Calculated properties

Within DFT-r2SCAN, Ta at the [0001] Σ13 (314̄0) symmetric tilt grain boundary in hcp Ru (solute swapped for a Ru atom 2.5 Å from the plane of the boundary, one per 0.83 nm² of boundary area) (remark: this method missed its lab check) is found to have an E_seg relative to a substitutional site in bulk Ru (negative if bound) of -0.49 eV.